Compound, Symmetry, Case, Theory, Result
Ga1 S1, "R-3m, no. 166", "Al_S, 1 out of 26", r2SCAN+rVV10, a 3.619 Å; unit-cell edge length c 22.89 Å; average distance from the dopant site to its 3 nearest neighbors 2.456 Å; volume change per atom 0.080 %
TiAuAl, F-43m, "Ta substituting for Ti, 1 in 8", r2SCAN, a 6.078 Å; average distance from the dopant site to its 4 nearest neighbors 2.636 Å; volume change per atom 0.477 %
Ge1 V7, "Pm-3, no. 200", "In_Ge, 1 out of 4", r2SCAN, a 4.765 Å; average distance from the dopant site to its 12 nearest neighbors 2.741 Å; volume change per atom 1.603 %
Ga7As4Sb3, P1, "Sn substituting for Sb (site 1 of 3), 1 in 6", r2SCAN, a 4.089 Å; lattice parameter b 5.930 Å; unit-cell edge length c 14.99 Å; average distance from the dopant site to its 4 nearest neighbors 2.613 Å; volume change per atom -0.074 %